Compound & Space group & Case & Theory & Remark & Result \\
\hline
[Ce(C$_{2}$H$_{3}$O$_{2}$)$_{2}$(OH)(H$_{2}$O)$_{3}$](aq) & - & distorted dodecahedral, doublet, ligand bound by 4 carboxyl O; ligand, in any protonation state: acetate & B3LYP-D4/C-PCM with no outer waters & - & smallest bond length r(Ce–O) to a ligand carboxyl group 2.550 Å; max r(Ce–O) for bound carboxyl O 2.634 Å; Ce–O$_{OH}$ distance 2.265 Å; shortest Ce–OH2 bond length 2.618 Å; longest Ce–OH2 bond length 2.635 Å \\
Ir(EtCp)(cod) adsorbed on Ir(211) precovered with 5.5 H per nm² & - & 1.82 nm² cell, cod: 1,5-cyclooctadiene & rev-vdW-DF2 & an adsorbate's ring lies on the surface, and has nearly left its metal & net adsorbate charge (Bader partitioning of the electron density) -0.12 e; change in surface work function after adsorption -1.16 eV; highest adsorbate normal-mode frequency (harmonic approximation) 3027 cm-1 \\
AlN(0001) with 3/4 ML of F (1 ML = one per top-layer Al atom) & - & surface Al atom (bonded to 3 N, and to C of the adsorbate; 1.7 Å below the adsorbate-free surface's top heavy atom) beside intact adsorbed InMe3, 1.00 nm⁻² coverage & r2SCAN ΔSCF on r2SCAN+rVV10 geometries & its lab check passed, but had no case like this; the slab has an unscreened polarization field; partly dissociated, with a bond stretched by over 18%; the slab's own field lowers the top's lines by roughly 0.55 eV against the substrate's; at best metastable, as a reacted form is lower; a bond of the surface opens & Al 2p3/2 CLS relative to the substrate component -0.70 eV; initial-state contribution to the Al 2p3/2 core-level shift relative to the substrate peak -0.76 eV \\
amorphous InGaZnO$_{4}$ cooled from the melt at 270 K/ps & - & O atom (bonded to 1 In and 2 Zn; 3.42 Å from the defect) at interstitial H (charge -1; as a hydroxyl; nearest metals In at 2.4 Å, In at 2.6 Å, Zn at 2.6 Å, Zn at 2.8 Å and Ga at 2.9 Å) & DFT-r2SCAN & such values missed their lab check; a learned potential made the glass; it may ionize in a larger cell; metals trap two of the electrons, and in HSE06 such forms are almost never as stable as charge +1; includes a lasting rearrangement of the glass & ¹⁷O C_Q 2.61 MHz; asymmetry parameter of the nuclear quadrupole interaction 0.47 \\
monoclinic HfO2 & P21/c & Lu on Hf's site next to Si on Hf's site, charge 0, spin 1/2, about C1 symmetry, nucleus: Hf with 7 O at 2.02 to 2.32 Å, 2.11 Å from the atom with the most spin & DFT-HSE06 & a lower, rearranged state exists; the isotropic part lacks core polarization & ¹⁷⁷Hf principal hyperfine coupling constant (smallest in magnitude) -8.17 MHz; ¹⁷⁷Hf A-tensor eigenvalue of intermediate magnitude -10.0 MHz; principal component of A(¹⁷⁷Hf) with the largest absolute value -10.6 MHz \\
Ir atom dissolved interstitially in amorphous La$_{2}$Si$_{2}$O$_{7}$ & - & charge +2 e, most stable site in each amorphous cell, cell-averaged & DFT-r2SCAN & a learned potential made the glass & q$_{Bader}$(Ir) 0.88 e; spin moment of the whole cell (N↑ − N↓) 1 μ_B \\
IrO2 & P42/mnm & Ti migration by the vacancy mechanism, on Ir's site, paired with a vacancy of Ir & DFT-r2SCAN & - & q$_{Bader}$(Ti) at the transition state 2.30 e; Ti magnetic moment at the saddle point 0 μ_B; defect relaxation volume in the saddle-point configuration 3.8 Å^3; shortest Ti-O interatomic distance at the saddle point 1.76 Å \\
O-vacancy defect near the interface of an amorphous ZrO$_{2}$ film on amorphous Al$_{2}$O$_{3}$ & - & 5.4 Å into the amorphous ZrO2 from interface 1, total charge 0, reaction: the O vacancy + H2 → 2 H on its cations & HISS & one path at one site in one model; the H2 is bound to the site; a doubtful saddle; no saddle lies above both ends; more than one step, with one saddle converged; not checked against measurements & E$_{TS}$ relative to neutral site + H$_{2}$(g) 0.11 eV \\
monoclinic zirconium oxide & - & complex of an O-site vacancy and a Ga atom occupying a Zr lattice site, ground-state structure at each charge state q & DFT-r2SCAN & one charge would lose its carrier to a band; not checked against measurements & transition level ε(2+/+) measured from the VBM -0.14 eV; ∂(ε(+2/+1) − E$_{VBM}$)/∂P 2 meV/GPa; pressure coefficient of E$_{C}$ − ε(+2/+1) -2 meV/GPa \\
amorphous InZnO_x (In/Zn = 1/3) & - & O atom (bonded to 2 In and 2 Zn; 3.28 Å from the defect) at an O vacancy holding two H (charge 0; as two H on metals; the missing O was bonded to 4 Zn; nearest metals Zn at 1.7 Å, Zn at 2.0 Å, Zn at 2.5 Å, Zn at 3.1 Å and Zn at 3.4 Å) & HSE06 on r2SCAN geometries & such values missed their lab check; a learned potential made the glass; includes a lasting rearrangement of the glass; the sign means little, as η is near 1 & ¹⁷O C_Q -1.64 MHz \\
the reaction SiH3CH3* → SiH2CH3* + H* on Si-terminated NbSi2(10-12) precovered with 3.9 N(CH3)2 per nm² & - & 1.53 nm² cell & rev-vdW-DF2 & this method missed its lab check on clean surfaces' barriers; the layer rearranges into a higher form than its reference, and a lower one may exist; it binds differently on the clean surface & transition-state energy relative to that on the clean surface, both referenced to the gas phase 0.77 eV \\
F–Si(100)(2×1) with one Si–F bond per dimer atom & - & surface Si atom (bonded to F and 2 Si, and to C of the adsorbate; 1.4 Å below the adsorbate-free surface's top heavy atom) beside reacted HCOOH (inserted into a surface Si-Si bond), 0.85 nm⁻² coverage & r2SCAN on r2SCAN+rVV10 geometries & other products may be lower & Si Bader charge (ground state) 1.42 e; net Bader charge of the core-ionized silicon atom, core-hole charge included 0.43 e \\